Calculated properties

DD-RSH-CAM with spin-orbit coupling predicts that BTe in P63/mmc has a theoretical energy gap of 1.47 eV. DD-RSH-CAM with spin-orbit coupling predicts that chalcopyrite LiGaTe2 in I-42d has a theoretical energy gap of 2.68 eV. Measurements on it find a band gap of 2.31 eV (chalcopyrite).